hexagonal H1 Ni1 (No. 194)
functional: r2SCAN
average volume per atom: 6 Å3/atom

hexagonal Ru3 Si2 Y1 (No. 191)
functional: PBEsol
average volume per atom: 16 Å3/atom

LiAgI2 (P-4m2)
functional: r2SCAN+rVV10
average volume per atom: 33 Å3/atom